{"compound": "Te interstitial inside the layer of free-standing monolayer 2H-WTe2", "method": "HSE", "remark": "the same atoms are lower as another defect; such sites, shapes and spins missed their lab check", "overall spin moment when the charge is +2 [μB]": 0.0, "overall spin moment when the charge is +1 [μB]": 1}
{"compound": "the 180° domain wall on (110) in polar orthorhombic (Pca21) ZrO2", "system": "with the tetragonal pattern reversed and the polar layers shifted by half a cell", "method": "r²SCAN+rVV10", "remark": "not checked against measurements", "σ_DW [mJ/m²]": 549.2, "domain-wall migration barrier for a one-step shift of the whole wall, with O staying in its cation tetrahedron [mJ/m²]": 224.9, "threshold field E_th for barrierless rigid DW displacement at 0 K, O ions remaining in their cation tetrahedra [MV/cm]": 52, "change in polarization across the wall, with oxygen staying in its cation tetrahedron [μC/cm²]": 107.4, "expansion normal to the domain wall [pm]": 2}
{"compound": "Al(CH2CHCH2)* → Al* + CH2CHCH2* on the Al/Co-terminated CoAl(110) surface", "method": "optB88-vdW//rev-vdW-DF2", "remark": "this method puts whole depositions too far uphill", "reaction energy for separately adsorbed reactants and products [eV]": 0.12}
{"compound": "organosilica glass (SiCOH) with Si:CH3 = 3:1 (model composition Si30C10O55H30)", "system": "one CO molecule, min.-energy site, 1 cell, d(center–nearest atom) = 2.58 Å in pristine glass, min. contact d(C···H) = 2.69 Å", "method": "r²SCAN on r²SCAN+rVV10 geometries", "remark": "not checked against measurements; the glass is a bond-switching model", "insertion energy (from the gas phase, negative when bound) [eV]": -0.05}
{"compound": "bare Mo(110) as against amorphous SiO2 with 4.1 × 10¹⁴ OH/cm²", "system": "initial uptake of (ethylcyclopentadienyl)(pyrrolyl)ruthenium with no inhibitor, precursor partial pressure 10 Pa", "method": "transition-state theory on r²SCAN+rVV10 (no better than guessing on published processes)", "remark": "this method missed its lab check on sticking probabilities; first steps on ideal surfaces, not a film's selectivity; one patch of a glass that a learned potential made; the slab has a lower form; this approach missed its lab check on selectivity; uptake on Mo(110) may be too high; uptake on SiO2 is rough", "log10 of the relative uptake rate on Mo(110) versus SiO2 at 250 °C": 5.8, "log10 of the relative uptake rate on Mo(110) versus SiO2 at 350 °C": 4.9}
{"compound": "the gas-phase dissociative ionization e⁻ + InMe(dmae) → InMe⁺ + dmae + 2 e⁻", "system": "dmae: 2-dimethylaminoethoxo", "method": "ωB97M-V//ωB97X-D3(BJ)", "remark": "not checked against measurements", "thermochemical threshold E_th(0 K) [eV]": 9.79}
{"compound": "alpha-Al2O3", "system": "pair made of a H interstitial defect and an O interstitial (H_i–O_i), charge -1, atom: Al with 7 O at 1.87 to 2.26 Å, 1.9 Å from the defect", "method": "HSE06 ΔSCF on r²SCAN geometries", "remark": "such values missed their lab check, which had only other elements", "Al 2p XPS chemical shift relative to the defect-free host [eV]": -0.28}
{"compound": "GaN (P63mc) with Ge on 6.25% of the Ga sites (2.7×10²¹ cm⁻³)", "system": "periodic array of neutral dopants, at the undoped r2SCAN lattice, no spin-orbit coupling", "method": "HSE06 on r²SCAN geometries", "remark": "not checked against measurements; the Fermi level is uncertain", "Fermi level relative to the conduction band minimum [eV]": 1.968}
{"compound": "an adlayer of atomic F on Al-terminated γ-TiAl(110)", "system": "1.37 nm² cell", "method": "rev-vdW-DF2", "remark": "not checked against measurements; the surface itself rearranges; at best metastable in rev-vdW-DF2; lies above a mixture of thinner and denser layers in rev-vdW-DF2; may be far too high, as forms that rebuild the surface were set aside", "mean reaction energy per adsorbate for forming the adlayer from F2(g), at 21.2 nm⁻² [eV]": -4.41}
{"compound": "amorphous SiO2 with 4.1 OH per nm²", "system": "tricarbonyl(cycloheptatriene)molybdenum adsorbed on a full inhibitor layer of acetic acid (bound by AcOH + OH* → C2H3O2* + H2O; 3.4 per nm²), 1.45 nm² cell", "method": "r²SCAN+rVV10", "remark": "not checked against measurements; one patch of a glass that a learned potential made; the slab has a lower form", "energy change on adsorption of the intact molecule (negative if bound) [eV]": -0.75}
{"compound": "SiF adlayer on the Si-terminated C54 TiSi2(111) surface", "system": "periodic surface cell of 1.36 square nanometres", "method": "RPBE//rev-vdW-DF2", "remark": "not checked against measurements; the surface itself rearranges; at best metastable in rev-vdW-DF2; lies above a mixture of thinner and denser layers in rev-vdW-DF2; may be far too high, as forms that rebuild the surface were set aside", "average formation energy per adsorbate at a coverage of 4.4 nm⁻², relative to gas-phase HF, SiH4 and H2 [eV]": -0.95}
{"compound": "H2O2 on a free-standing WSe2 monolayer", "system": "molecularly adsorbed at 0.66 per nm²", "method": "ωB97M-V//r²SCAN+rVV10", "remark": "not checked against measurements", "energy of adsorption, negative when adsorption is favorable [eV]": -0.22}